| compound | space group | system | theory | electron affinity (EA) [eV] |
|---|---|---|---|---|
| KBi2CuS4 | Cmc21 | (100) surface, ending in KBi2CuS4 over KBi2CuS4, from the bulk band edges | DFT (r2SCAN) | 3.63 |
| TeF4 | P212121 | (102) surface, ending in F over 2 F, F and Te2F3, from the bulk band edges | r²SCAN+rVV10 | 3.48 |
| AgPtF₅(11-1) slab | C2/c | terminated by Ag over F, from the bulk band edges | hybrid DFT (HSE06) | 5.87 |
| KMnF₄·H₂O(101) slab | C2/c | terminated by K over FH, from the bulk band edges | hybrid DFT (HSE06) | 3.41 |
| GdScS₃(100) slab | Pnma | terminated by 2 S over Gd, from the bulk band edges | hybrid DFT (HSE06) | 3.61 |
| Ca₂ZrSi₄O₁₂(010) slab | P2₁/m | terminated by half a plane of CaO₂ over Si₂O, from the bulk band edges | DFT (r2SCAN) | 2.08 |
| Cu₄TiSe₄(112) slab | I-42m | terminated by Ti over 4 Se, from the bulk band edges | DFT (r2SCAN) | 2.68 |
| Ca₂HfO₄(010) slab | Pbam | terminated by O over Ca, from the bulk band edges | hybrid DFT (HSE06) | 0.23 |
| Sr₃HfTi₂O₉(10-12) slab | P-3m1 | terminated by half a plane of O over Sr₃HfTi₂O₃, from the bulk band edges | hybrid DFT (HSE06) | 3.29 |
| AgZn₃GaS₅(021) slab | P1 | terminated by AgZn₃GaS₄ over S, from the bulk band edges | hybrid DFT (HSE06) | 3.65 |
| beta-nickel pyroarsenate(111) slab | - | terminated by O over O and Ni, from the bulk band edges | hybrid DFT (HSE06) | 4.02 |
| Cu₂NiMn₃O₈(10-11) slab | R-3m | terminated by half a plane of Mn over Cu, from the bulk band edges | DFT (r2SCAN) | 3.66 |